compound	case	method	Sn-H distance at the transition state (a bond that the reaction forms) [Å]	C-H distance at the transition state (a bond that the reaction breaks) [Å]	Sn-N distance at the transition state (a bond that the reaction breaks) [Å]	lower bound on the transition state's imaginary frequency [cm-1]
alpha-cristobalite SiO$_{2}$ (101) surface, single silanol coverage 4.9 /nm²	reaction O-Sn(NMe2)3* → O-SnH(NMe2)2* + MeN=CH2 (β-hydride elimination; following O-H* + Sn(NMe2)4 → O-Sn(NMe2)3* + HNMe2; the grafted Sn is bonded to one O of the surface), 1.63 nm² slab cell	r²SCAN+rVV10	1.96	1.84	2.22	670